Simulation summary

formula & space group & system & method & remark & result \\
\hline
BaPdSi3 & No. 107 & r²SCAN geometry & r2SCAN+SOC & - & ballistic conductance per unit area across the (001) plane 0.341 ×10¹⁵ S/m²; ballistic conductance per unit area across the (100) plane 0.533 ×10¹⁵ S/m²; ballistic conductance per unit area across the (110) plane 0.537 ×10¹⁵ S/m²; ballistic conductance per unit area across the (101) plane 0.514 ×10¹⁵ S/m²; ballistic conductance per unit area across the (111) plane 0.526 ×10¹⁵ S/m² \\
amorphous InGaZnO4 (cooled at 270 K/ps) & - & Zn atom (bonded to 4 O at 1.91 to 2.06 Å), defect-free, quenched sample 8 & r2SCAN with semicore states & such values missed their lab check; a learned potential made the glass & ⁶⁷Zn NQCC (C_Q) -23.7 MHz \\
Ti-substituted InGaZnO4 (R3m, 25% of the Zn sublattice, 3.1×10²¹ cm⁻³) & - & periodically doped crystal, Ga and Zn segregated by layer, neutral dopants, cell held at the pristine r2SCAN size and shape, no spin-orbit interaction & TASK on r2SCAN geometries & not checked against measurements; dopant states pin the Fermi level, so the carrier count is an estimate & shift of the conduction band minimum on doping, referenced to the host atomic cores -0.036 eV; unfolded spectral weight of the conduction band minimum 97 %; Ti-projected weight of the conduction-band edge 1.0 %; CBM spin splitting (minority − majority) 0.082 eV \\
SiCl3N(CH3)2* → N(CH3)2* + SiCl3* on Ni-terminated δ-Ni2Si(100) (b < a < c) & - & - & optB88-vdW//rev-vdW-DF2 & the same calculation in rev-vdW-DF2 missed its lab check; DFT didn't follow the whole path & activation energy (E_a) relative to the adsorbed reactant state 0.93 eV; energy of the activated complex relative to the reactant in the gas phase -0.58 eV \\
thiophene adsorbed on amorphous SiO2 with 4.1 F per nm² & - & molecularly adsorbed at 0.69 per nm² & RPBE-D3//r2SCAN+rVV10 & not checked against measurements; one small patch, and a learned potential made the glass; the surface is metastable, as it has a lower form & adsorption energy E_ads (negative = exothermic) -0.47 eV \\
the reaction MoO(Cp)* → Mo(Cp)* + O* on Mo(110) & - & - & r2SCAN+rVV10//rev-vdW-DF2 & the same calculation in rev-vdW-DF2 missed its lab check; the barrier may be too low, as DFT didn't follow the whole path & activation energy (E_a) relative to the adsorbed reactant state 0.56 eV \\
Ge–S bond cleavage in GeH2(OH)-SGeH3 (a cluster model of GeS2) by OH⁻ in aqueous solution & - & associative attack at 1 molar etchant, with 3 more water molecules included explicitly & ωB97M-V/C-PCM//B3LYP-D4 & this method missed its lab check; the change with temperature is unreliable & log10 of the Eyring rate constant per bond (s⁻¹) at 80 °C and 1 M etchant 6.9 \\
m-HfO2(010) between two W(110) contacts (5.6 extra O/nm²) & - & W atom (bonded to 1 O at 2.17 Å and 10 W at 2.68 to 3.21 Å; bonded to the added O; 4.4 Å into the electrode from the electrode's outer plane) at interstitial O (3.5 Å into the electrode from the electrode's outer plane) in a stack & LAK ΔSCF on r2SCAN geometries & atoms' shifts narrowly missed their lab check; one small model of the interface & defect-induced shift in the W 4f binding energy of the same atom 0.30 eV \\
β-Si3N4 & No. 176 & Ge substituting for N, on N bonded to 3 Si at 1.74 Å on average, magnetization 1 μB per cell at charge 0 and 0 μB per cell at charge -1, not the lowest-energy form at charge 0 & DFT (r2SCAN) & one charge is never the lowest (negative U); it has rearranged away from the named sites; this method missed its lab check & acceptor ionization energy (0/-) 1.81 eV; (0/-) CTL below the CBM 3.18 eV \\
NaCl-type AlN with 16.7% Mg and 16.7% Ti substitution on the cation sublattice & - & zero external stress, random alloy modelled by one Al32Mg8Ti8N48 SQS & r2SCAN+rVV10 & - & unit-cell volume per cation site 17.44 Å^3 \\
bare Si(100), with buckled dimers (p(2×2)) & - & surface Si atom (bonded to 2 Si, and to O of the adsorbate; 0.5 Å below the adsorbate-free surface's top heavy atom) beside reacted N2O (split into N2 (with no bond to the surface) and O (on Si)), coverage 0.85 per nm² & PBEsol ΔSCF on r2SCAN+rVV10 geometries & other products may be lower; less sure, as electrons probably drifted into a level that the hole pulls down & binding energy E_b of the silicon 2p3/2 level with respect to the vacuum level of the surface without adsorbates (calibrated to one measured line) 105.38 eV; Si 2p3/2 core-level shift with respect to the substrate line 1.04 eV \\
a-In–Ga–Zn–O with cation ratio In:Ga:Zn = 2:1:1 & - & O atom (bonded to 2 In and 1 Ga at 1.84 to 2.15 Å), pristine, quenched model 3 & DFT (r2SCAN) & such values missed their lab check; a learned potential made the glass & electric quadrupole coupling constant C_Q of the O-17 nucleus 5.76 MHz; EFG asymmetry parameter η 0.27 \\